When a neutral native rubidium interstitial (Rb_i) in glaserite-type Rb1.5Na0.5RuO4 (28-atom cell) is calculated with r2SCAN meta-GGA, the net spin moment of the cell is 7 μB and the largest spin moment on one atom is 0.893 μB.

When TlCuF3 (No. 140) is calculated with DFT-LDA (remark: doubtful: it includes the strain energy of another functional's geometry), the formation energy is -1.74 eV per atom.

We ran PBEsol+D3 on the (11-20) surface of CdSnO3 (R3c) (5.5 Å film) (remark: doubtful: it includes the strain energy of another functional's geometry) and found that its surface energy is 1.43 J/m².

We ran PBEsol+DMFT on substitutional iron on the cobalt site (Fe_Co) (site 3 of 5) in Ir2Rh3Co5 (No. 156) (20% Fe) and found that its largest lasting moment of a d shell in the paramagnet is 1.741 μB and its largest instantaneous moment of a d shell is 2.393 μB.

We ran HSE06 hybrid DFT on Ba2Ni2As2N (P-1) and found that its calculated band gap is 0.00 eV.

When V6WO12 (R-3) is calculated with DFT (PBEsol), the lowest optical phonon at the zone centre (negative if imaginary) is 119.5 cm⁻¹.

We ran DFT (PBEsol) on a neutral C vacancy in ScFeCo2C (P4/mmm) (30-atom cell, from the pure elements) and found that its formation energy is 1.38 eV.

We ran MACE-MPA-0 (machine-learned potential) on Ta2VCr (P4/mmm) and found that its shear modulus (Hill average) is 70.35 GPa, its Young's modulus (Hill average) is 189.7 GPa, its elastic constant C11 is 366.7 GPa, its elastic constant C12 is 137.2 GPa, its elastic constant C13 is 134.9 GPa and its elastic constant C33 is 331.8 GPa.